{"formula": "BeZnCuGaS4", "sg": "I-4, tetragonal", "xc": "LDA+U", "mean electron mass [m_e]": 0.22}